1. Al₅CuRh₄ in P4/mmm, No. 123, -2.4% (001) biaxial strain: BLYP (remark: doubtful) electronic density of states near the Fermi level (within about 0.2 eV) 0.290 states/eV per atom
2. CoPd₅ in Cmmm, No. 65, external pressure of 5 GPa: BLYP electronic density of states near the Fermi level (within about 0.2 eV) 1.423 states/eV per atom, near-E_F spin polarization -56.99 %, maximum local spin moment 2.118 Bohr magnetons
3. Rh₂Ta in Immm, No. 71: AM05 electronic density of states near the Fermi level (within about 0.2 eV) 1.123 states/eV per atom, avg. Fermi velocity v_F 3.037 10⁵ m/s
4. Cr3Si-type Mo₃Pt, external pressure of 5 GPa: HSE12s (remark: doubtful: the cells may be in different spin or electronic states, so their differences needn't come from the stated change) electronic density of states near the Fermi level (within about 0.2 eV) 0.667 states/eV per atom
5. InLa₆Pb₂ in P-62m, No. 189: vdW-DF3-opt1 electronic density of states near the Fermi level (within about 0.2 eV) 1.533 states/eV per atom
6. Ga₃Ge₂Mg₃Pt in P-62m, No. 189: DFT (LDA) electronic density of states near the Fermi level (within about 0.2 eV) 0.176 states/eV per atom
7. ordered AlAs₀.₄Sb₀.₆ in R-3m, No. 166, +2% [0001] uniaxial strain: DFT (LDA) electronic density of states near the Fermi level (within about 0.2 eV) 0.383 states/eV per atom
8. Rh2Sn3Pb in Fmm2: rMS-RPBEl electronic density of states near the Fermi level (within about 0.2 eV) 0.405 states/eV per atom
9. AsBa₂GaPd₆ in R-3m, No. 166: AM05 (remark: doubtful: the average over energy may be far from the value at the Fermi level itself, and can even change the other way) electronic density of states near the Fermi level (within about 0.2 eV) 0.312 states/eV per atom
10. Mg2PdH4 in I4/mmm: DFT (PBEsol) electronic density of states near the Fermi level (within about 0.2 eV) 0.120 states/eV per atom, polycrystalline shear modulus in the Voigt-Reuss-Hill approximation 44.05 GPa, modulus of elasticity (Hill average) 111.5 GPa, elastic stiffness coefficient c11 129.9 GPa, elastic stiffness coefficient c12 72.20 GPa, elastic stiffness coefficient c13 30.12 GPa
11. SrRhIrGe2 in I-4m2: DFT (PBEsol) electronic density of states near the Fermi level (within about 0.2 eV) 0.284 states/eV per atom
12. Hg₂Mn₂SeTe₃ in P3m1, No. 156: DFT (r2SCAN) electronic density of states near the Fermi level (within about 0.2 eV) 0.040 states/eV per atom, near-E_F spin polarization 60.00 %, maximum local spin moment 4.449 Bohr magnetons
13. O₂Sb₂Se in Immm, No. 71, external pressure of 0.5 GPa: rMS-RPBEl electronic density of states near the Fermi level (within about 0.2 eV) 0.073 states/eV per atom
14. CLaSi₂W₂ in P4/mmm, No. 123: rVV10 electronic density of states near the Fermi level (within about 0.2 eV) 0.435 states/eV per atom
15. Se₄Y₃ in R-3m, No. 166: SOGGA electronic density of states near the Fermi level (within about 0.2 eV) 0.273 states/eV per atom
16. AgAlInSc in Pmmm, No. 47, under uniaxial strain of +1.5% in the [010] direction, other dimensions fixed: DFT (PBEsol) electronic density of states near the Fermi level (within about 0.2 eV) 0.538 states/eV per atom, avg. Fermi velocity v_F 5.978 10⁵ m/s, E_strain 1.746 meV per atom, applied uniaxial stress (σ > 0 for tension) 2.040 GPa